Compound & Symmetry & System & Functional & Remark & Formation energy [eV/atom] \\
\hline
La$_4$CuAg$_2$Ga & #166 & - & SevenNet-l3i5 (machine-learned potential) & - & -0.31 \\
Hg4MnSe4Te & I-4 & - & LDA & - & -0.14 \\
MgPb$_3$Sn$_2$Se$_6$ & #156 & - & PET-OMat-S (machine-learned potential) & - & -0.62 \\
LaY$_2$O$_4$I & #123 & - & WC & doubtful: it includes the strain energy of another functional's geometry & -3.24 \\
HfZrGe$_2$O$_8$ & #111 & - & WC & doubtful: it includes the strain energy of another functional's geometry & -2.39 \\
UNI & #129 & - & SevenNet-0 (machine-learned potential) & doubtful: it includes the strain energy of another functional's geometry & -1.43 \\
LaCuSe$_3$ & #167 & - & LDA & - & -1.03 \\
W$_2$TiMoSe$_8$ & #25 & - & TM & doubtful: it includes the strain energy of another functional's geometry & -0.72 \\
HfTiVTe$_6$ & #156 & - & vdW-DF-C09 & doubtful: it includes the strain energy of another functional's geometry & -0.61 \\
TiSn$_2$Te$_6$ & #148 & R-3 ordering, 33% unlike pairs & PET-OMat-S (machine-learned potential) & doubtful: it includes the strain energy of another functional's geometry & -0.28 \\
Ti$_8$MgPdZn$_2$ & #139 & - & r²SCAN & - & -0.19 \\
Cu2SnBi & P3m1 & - & N12 & doubtful: it includes the strain energy of another functional's geometry & 0.01 \\
Lu$_5$Se$_4$S & #139 & - & r2SCAN+D4+SOC & doubtful: it includes the strain energy of another functional's geometry & -1.87 \\
HfZrS$_2$Se$_2$ & #8 & - & optB88-vdW & doubtful: it includes the strain energy of another functional's geometry & -1.59 \\
Sr$_3$PtAl$_2$InSn$_2$ & #38 & - & LAK & doubtful: it includes the strain energy of another functional's geometry & -0.56 \\
CuGe2O5 & P-1 & - & r²SCAN & - & -1.54 \\
WPtS$_3$Te & #156 & - & rev-vdW-DF2 & - & -0.37 \\
Co2Al3 & I4/mmm & - & r²SCAN & - & -0.49 \\
HfH$_2$S$_2$ & #12 & - & RPA@r2SCAN & - & -1.08 \\
ZrCdAl$_2$ & #123 & - & RPA@r2SCAN & - & -0.38 \\
Ra$_4$SrTe$_5$ & #166 & - & r²SCAN & - & -2.00 \\
LaPd$_3$Ni$_2$ & #191 & - & r²SCAN & - & -0.44 \\
Ti$_2$Pt$_2$Se$_5$Te$_3$ & #156 & - & OFR2 & doubtful: it includes the strain energy of another functional's geometry & -0.73 \\
Rb$_5$CuBiAs & #160 & - & PBEsol & - & -0.27 \\